[PBEsol] FePtB2 (Pmc21), on the lattice of FeNiB2: avg. NN distance rNN = 1.900 Å, mean distance d_avg of the 7 nearest atoms from the Pt site = 2.133 Å
[PBEsol] orthorhombic platinum monosilicide, under uniaxial strain of +3% in the [001] direction, other dimensions fixed: avg. NN distance rNN = 2.434 Å, minimum distance from Pt to its nearest neighbors = 2.434 Å, distance from platinum to the furthest atom in its first coordination sphere = 2.972 Å
[PBE] 8H-zinc(II) sulfide, -1.5% (10-10) biaxial strain, out-of-plane dimension fixed: avg. NN distance rNN = 2.330 Å, minimum distance from S to its nearest neighbors = 2.328 Å, distance from sulfur to the furthest atom in its first coordination sphere = 2.337 Å
[PBE] zinc-blende InAs (F-43m), +3% biaxial strain in the (110) plane, other dimensions held: avg. NN distance rNN = 2.715 Å, minimum distance from In to its nearest neighbors = 2.715 Å, distance from indium to the furthest atom in its first coordination sphere = 2.739 Å
[PBE] cuprite dicopper oxide, +2.4% (110) biaxial strain, out-of-plane dimension fixed: avg. NN distance rNN = 1.895 Å, minimum distance from Cu to its nearest neighbors = 1.893 Å, distance from copper to the furthest atom in its first coordination sphere = 1.898 Å
[rev-vdW-DF2] hexagonal NbSbBr (No. 187), +1% (0001) biaxial strain, out-of-plane dimension fixed: avg. NN distance rNN = 2.794 Å, minimum distance from Br to its nearest neighbors = 2.687 Å, distance from bromine to the furthest atom in its first coordination sphere = 2.687 Å
[PBE] monoclinic cadmium metastannate (No. 8), +2% (100) biaxial strain, out-of-plane dimension fixed: avg. NN distance rNN = 2.141 Å, minimum distance from Cd to its nearest neighbors = 2.272 Å, distance from cadmium to the furthest atom in its first coordination sphere = 2.341 Å
[PBEsol] HfO2 (P42/nmc), -1.5% biaxial strain in the (001) plane, other dimensions held: avg. NN distance rNN = 2.045 Å, minimum distance from O to its nearest neighbors = 2.045 Å, distance from oxygen to the furthest atom in its first coordination sphere = 2.045 Å